DFT results

- Al2BP3 [P3m1], +2% uniaxial strain along [0001]: DFT (PBEsol) computed band gap 0.7 eV
- Na2TlGaSe6 [Cm]: HISS computed band gap 1.1 eV
- monoclinic GeSSe [Cc]: MS1 computed band gap 2.6 eV
- orthorhombic W4SiC3 [Fmm2]: DFT (PBEsol) computed band gap 0.0 eV